| compound | space group | system | functional | result |
|---|---|---|---|---|
| monoclinic SnIn4Mg4 | Cm | in the Mg4In4Ga lattice | PBEsol | density of states within about 0.2 eV of the Fermi level 0.397 states/eV per atom |
| hexagonal NbTaC2 | P-6m2 | under 20 GPa pressure | MS0 | density of states within about 0.2 eV of the Fermi level 0.363 states/eV per atom; mean Fermi velocity 4.812 10⁵ m/s |
| monoclinic Al3Ru7 | C2/m | in the Ru7Ga3 lattice | r2SCAN+SOC | density of states within about 0.2 eV of the Fermi level 0.716 states/eV per atom |
| rhombohedral ZnCu2CdSc4 | R-3m | under biaxial strain of -1.5% in the (0001) plane | LDA | density of states within about 0.2 eV of the Fermi level 0.944 states/eV per atom |